H$_{12}$Si$_{108}$ model of a-Si:H with 10% H, one HF molecule
functional: PBE0-D3(BJ) on r2SCAN+rVV10 geometries
remark: not checked against measurements; a learned potential made the glass; for the intact gas, which may also react with the glass; in some cells a lower path may be missing, or another electronic state may be lower, or one of the path's saddles is unconfirmed, so the barrier may be too low
activation energy for permeation, from the gas phase to the top of the easiest path through the glass (median of 5 cells): 2.51 eV
activation energy for diffusion, from the most stable site to the top of the easiest path through the glass (median of 5 cells): 2.83 eV

borosilicate glass with four B to 15 Si (modelled as Si30B8O72), one Ar atom, at one cell's bottleneck, in a ring of 6 Si, 2 B and 8 O atoms, centred 2.02 Å from the nearest atom of the undisturbed glass, closest contact Ar to O 2.57 Å
functional: rev-vdW-DF2 on r2SCAN+rVV10 geometries
remark: not checked against measurements; the glass is a bond-switching model
E$_{a}$ for permeation (highest transition state on the easiest route through the glass vs. the free gas): 1.34 eV
energy barrier for diffusion along the easiest path through the glass (highest point minus lowest-energy site): 1.61 eV

SiO$_{2}$ glass, one triplet O2 molecule
functional: rev-vdW-DF2 on r2SCAN+rVV10 geometries
remark: not checked against measurements; a learned potential made the glass; the search can miss sites where the gas takes an electron or reacts
activation energy for permeation, from the gas phase to the top of the easiest path through the glass (median of 5 cells): 0.60 eV
activation energy for diffusion, from the most stable site to the top of the easiest path through the glass (median of 5 cells): 0.85 eV

amorphous SiOₓ with x = 1.5 (modelled as Si44O66), one H2 molecule
functional: rev-vdW-DF2 on r2SCAN+rVV10 geometries
remark: not checked against measurements; the glass is a bond-switching model
activation energy for permeation, from the gas phase to the top of the easiest path through the glass (median of 5 cells): 0.36 eV
activation energy for diffusion, from the most stable site to the top of the easiest path through the glass (median of 5 cells): 0.50 eV

porous organosilicate glass (SiCOH) with two methyl groups to three Si (modelled as Si27C18O45H54), one CO molecule, at one cell's bottleneck, centred 3.03 Å from the nearest atom of the undisturbed glass, closest contact O to H 2.97 Å
functional: PBE0-D3(BJ) on r2SCAN+rVV10 geometries
remark: not checked against measurements; the glass is a bond-switching model; the gas only turns or shifts at the saddle; the top is approximate, as no saddle converged
E$_{a}$ for permeation (highest transition state on the easiest route through the glass vs. the free gas): -0.14 eV
energy barrier for diffusion along the easiest path through the glass (highest point minus lowest-energy site): 0.08 eV

fluorosilicate glass (SiOF) with 7% F (modelled as Si36F8O68), one NH3 molecule, at one cell's bottleneck, in a ring of 10 Si and 10 O atoms, centred 1.72 Å from the nearest atom of the undisturbed glass, closest contact N to Si 2.00 Å
functional: rev-vdW-DF2 on r2SCAN+rVV10 geometries
remark: not checked against measurements; the glass is a bond-switching model
E$_{a}$ for permeation (highest transition state on the easiest route through the glass vs. the free gas): 0.21 eV
energy barrier for diffusion along the easiest path through the glass (highest point minus lowest-energy site): 0.66 eV

Si$_{2}$N$_{2}$O glass, one triplet O2 molecule, at the bottleneck of one simulation cell, centered 1 Å from the nearest atom of the unperturbed glass, shortest guest–host contact O···O 2.14 Å
functional: rev-vdW-DF2 on r2SCAN+rVV10 geometries
remark: not checked against measurements; a learned potential made the glass; the search can miss sites where the gas takes an electron or reacts; for the intact gas, which may also react with the glass; the gas reacts beyond the saddle; the gas is partly an ion, which semilocal DFT favours; another electronic state may be lower
E$_{a}$ for permeation (highest transition state on the easiest route through the glass vs. the free gas): 5.14 eV
energy barrier for diffusion along the easiest path through the glass (highest point minus lowest-energy site): 5.07 eV

hydrogenated amorphous silicon nitride (SiN:H) with 20% H (modelled as Si44N62H26), one Ne atom, at one cell's bottleneck, in a ring of 8 Si and 8 N atoms, centred 1.87 Å from the nearest atom of the undisturbed glass, closest contact Ne to H 2.12 Å
functional: PBE0-D3(BJ) on r2SCAN+rVV10 geometries
remark: not checked against measurements; the glass is a bond-switching model; the barrier is only a lower bound for its path; the top is approximate, as no saddle converged
E$_{a}$ for permeation (highest transition state on the easiest route through the glass vs. the free gas): 1.24 eV
energy barrier for diffusion along the easiest path through the glass (highest point minus lowest-energy site): 1.15 eV